Computed values

| crystal | system | theory | remark | result |
|---|---|---|---|---|
| a free-standing (-111) film of 6 cation layers cut from monoclinic (P21/c) HfO2 | 2×1 cell, bare, doped with 2 Al for Hf and 1 O vacancy per 87 Å² cell, dopants in the second cation layer | one-shot HSE06 on r²SCAN+rVV10 orbitals and geometries | not checked against measurements; the k-mesh can miss a band edge | ionisation energy (face near the dopants) 7.35 eV; ionisation energy (far face) 7.61 eV; electron affinity (face near the dopants) 1.94 eV; electron affinity (far face) 2.20 eV; calculated band gap (counting any surface states) 5.41 eV |
| gaseous InH2Me | name: dihydrido(methyl)indium | ωB97M-V without VV10//ωB97X-D3(BJ) | - | dipole moment 0.64 D |
| Ge(100)-(2×1), with one H on each dimer atom | etch step (*Ge)2(*GeH)GeH + HF(g) → (*Ge)2GeHF + *GeH2 (HF breaking the Ge-Ge dimer bond), 1.28 nm² cell | transition-state theory on HSE06-D3(BJ)//r²SCAN+rVV10 with a ωB97M-V cluster correction | r2SCAN+rVV10 missed its lab check on barriers | log10 of the rate of crossing the barrier in s⁻¹ (from the gas at 1 Torr, per free site, 25 °C) -19.7; log10 of the rate of crossing the barrier in s⁻¹ (from the gas at 1 Torr, per free site, 250 °C) -9.7; log10 of the rate of crossing the barrier in s⁻¹ (from the gas at 1 Torr, per free site, 600 °C) -4.3; log10 of the rate constant of crossing the barrier in s⁻¹ (from the adsorbed state, 25 °C) -13.0 |
| a-In-Ga-O (cation ratio In:Ga = 1:1) | H atom (of a hydroxyl; nearest O at 1.013 and 1.54 Å; its O has Ga at 1.92 Å (which has 5 O), In at 2.21 Å (4 O), In at 2.65 Å (7 O)) at interstitial H (charge -1; as a hydroxyl; nearest metals Ga at 2.3 Å, In at 2.5 Å, In at 2.7 Å, In at 2.7 Å and In at 2.9 Å) | LAK on r²SCAN geometries | such values missed their lab check, which had only other elements; a learned potential made the glass; metals trap two of the electrons, and in HSE06 such forms are almost never as stable as charge +1 | quadrupole coupling C_Q of ²H 0.154 MHz; field-gradient asymmetry η 0.12 |
| the gas-phase dissociation CF3CHFCF3 → CF3CHF + CF3 | parent molecule: 1,1,1,2,3,3,3-heptafluoropropane | ωB97M-V//ωB97X-D3(BJ) | not checked against measurements | bond dissociation energy at 0 K 4.01 eV |
| clean (0001)-oriented α-Al2O3 surface | C atom (bonded to H, C and S; C-C 1.39 Å, C-S 1.70 Å) of intact adsorbed thiophene, surface coverage 0.73 nm⁻² | r²SCAN+rVV10 | - | bond length C-H 1.08 Å; height above the adsorbate-free surface's top heavy atom 2.6 Å |
| reaction SiHF(a) → SiH(a) + F(a) on δ-Ni2Si(100), Ni termination, b < a < c axis convention | - | rev-vdW-DF2 | - | F-Si distance in the transition state (breaking bond) 2.17 Å; magnitude of the transition state's imaginary frequency (rigid slab) 165 cm-1; net Bader charge on the adsorbate in the transition state -0.25 e; zero-point correction to the forward barrier -0.02 eV |
| silicon | O-C pair (O_i–C_i), spin-1/2 center with charge +1, near-Cs symmetry | PBEsol on HSE06 geometries | sensitive to the k-mesh | net spin on all the C atoms 0.21 electrons; net spin on all the O atoms 0.00 electrons; net spin on all the Si atoms 0.78 electrons |